Calculated properties

Au1 Co1 Sn2 (P-3m1, no. 164) by HSE12 => theoretical electronic band gap 0.0 eV
S3 Te4 Zn7 (Imm2, no. 44) by DFT-HSE06 => theoretical electronic band gap 1.6 eV
WGe2 (tungsten digermanide) (I4/mmm, no. 139), ε_biax = +2% in the (001) plane, all other strains zero by DFT-HSE06 => theoretical electronic band gap 0.0 eV
ZnAgIn2Al6 (Amm2) by HSEsol => theoretical electronic band gap 0.0 eV
Sr5Te2S2Se (C2/m) by sX-LDA => theoretical electronic band gap 2.0 eV
In6NP5 (Pmm2) by DFT-HSE06 => theoretical electronic band gap 0.4 eV
MgIrRhAl (F-43m) by DFT-r2SCAN => theoretical electronic band gap 0.0 eV
In1 O2 V1 (R-3m, no. 166) by DFT (LDA) => theoretical electronic band gap 0.0 eV
BaSrO4 (Cmmm), -1% biaxial strain in the (100) plane by r²SCAN+D4 => theoretical electronic band gap 3.0 eV
Bi1 Gd2 O2 (I4/mmm, no. 139), [001] axis strained uniaxially by -0.5% by DFT-HSE06 => theoretical electronic band gap 0.0 eV
Ga5N2AsSb2 (Cm) by DFT-r2SCAN => theoretical electronic band gap 0.0 eV
Bi2O2Se (bismuth oxyselenide) (I4/mmm, no. 139), [001] axis strained uniaxially by +1.5% by DD-RSH-CAM => theoretical electronic band gap 1.2 eV